Calculated properties

Formula & Symmetry & System & Method & Remark & Result \\
\hline
Ba2MgPd4Sb3 & P-4m2 & neutral Pd-on-Sb antisite (4-fold site), 30-atom cell, from the pure elements & optB88-vdW & doubtful: it includes the strain energy of another functional's geometry & formation energy 1.41 eV \\
La2Cu3MnGe4 & C222 & - & GGA-PBEsol & - & density of states within about 0.4 eV of the Fermi energy 0.439 states/eV per atom; DOS spin polarization near EF -12.19 %; maximum local spin moment 3.345 Bohr magnetons \\
Cs2PbF2Cl2 & I4/mmm & - & N12-SX & - & electron effective mass m* 0.58 m_e \\
tetragonal Pd9CuBi2 & No. 123 & neutral bismuth vacancy, 24-atom supercell & r2SCAN+SOC & - & density of states within about 0.4 eV of the Fermi energy 0.837 states/eV per atom \\